DFT results

formula	symmetry	system	theory	result
RuCo2NiSi8	C2/m	-	GFN1-xTB (tight binding)	lowest zone-center optical phonon frequency (negative if imaginary) 44.58 cm^-1
ordered Zr0.5Ti0.5O2	No. 119	-	PBEsol	lowest zone-center optical phonon frequency (negative if imaginary) -134.9 cm^-1; one-third of the trace of the high-frequency dielectric tensor 5.604
ordered Ge0.75Si0.25	No. 160	+1.2% biaxial strain parallel to (11-20)	Tersoff (force field)	lowest zone-center optical phonon frequency (negative if imaginary) 119.7 cm^-1
Al3NiRhPt	No. 156	-	SevenNet-0 (machine-learned potential)	lowest zone-center optical phonon frequency (negative if imaginary) 53.63 cm^-1